DFT results

When MnAg8 in I4/mmm is calculated with SevenNet-l3i5 (machine-learned potential) (remark: not the ground state; without LO-TO splitting), the highest phonon wavenumber at q = 0 (without LO–TO splitting) is 152 1/cm. We ran HSE06 on BaRhSnGe2 in I4mm (remark: without LO-TO splitting) and found that its highest phonon wavenumber at q = 0 (without LO–TO splitting) is 212 1/cm. When Cd3HgS2Se2 in R3m (+3% (10-10) biaxial strain, out-of-plane dimension fixed) is calculated with Stillinger-Weber (force field) (remark: without LO-TO splitting), the highest phonon wavenumber at q = 0 (without LO–TO splitting) is 341 1/cm. When MnCuZn6 in P4/mmm ((001) in-plane biaxial strain of +2%) is calculated with PBEsol (remark: without LO-TO splitting), the highest phonon wavenumber at q = 0 (without LO–TO splitting) is 232 1/cm. We ran PET-OMat-S (machine-learned potential) on K3In2Br5 in I4/mmm (remark: without LO-TO splitting) and found that its highest phonon wavenumber at q = 0 (without LO–TO splitting) is 127 1/cm. When BiSb3Se4Te2 in Cm is calculated with r2SCAN+rVV10 (remark: without LO-TO splitting), the highest phonon wavenumber at q = 0 (without LO–TO splitting) is 188 1/cm. When rock-salt ScS (uniaxial [110] strain of +1.2%) is calculated with r2SCAN (remark: without LO-TO splitting), the highest phonon wavenumber at q = 0 (without LO–TO splitting) is 318 1/cm. When LaV2Si2C in P4/mmm is calculated with LDA (remark: without LO-TO splitting), the highest phonon wavenumber at q = 0 (without LO–TO splitting) is 636 1/cm. When Ca3LaFe4C4 in I4mm is calculated with HSE06 (remark: without LO-TO splitting), the highest phonon wavenumber at q = 0 (without LO–TO splitting) is 705 1/cm. We ran HSE06 on SnHgS2 in P3m1 (uniaxial [11-20] strain of +1%) (remark: without LO-TO splitting) and found that its highest phonon wavenumber at q = 0 (without LO–TO splitting) is 356 1/cm. We ran r2SCAN on Al3PSb2 in Imm2 (remark: without LO-TO splitting) and found that its highest phonon wavenumber at q = 0 (without LO–TO splitting) is 414 1/cm. When RbCdIrBr4Cl2 in C2 (+3.6% (100) biaxial strain, out-of-plane dimension fixed) is calculated with r2SCAN (remark: without LO-TO splitting), the highest phonon wavenumber at q = 0 (without LO–TO splitting) is 303 1/cm.